With HSE06 on r2SCAN geometries, we obtain for Ga_Si at a 90° Si-core Shockley partial on the (0001) basal plane of SiC (P6_3mc) (4H polytype, Burgers vector 1/3⟨1-100⟩, line along ⟨11-20⟩, glide plane (0001), core structure: glide set, with the single-period reconstruction, one defect per 12.3 Å of line) (remark: the same calculation in r2SCAN missed its lab check in Si) a dislocation binding energy of the defect with charge -1, positive if attractive of 0.46 eV.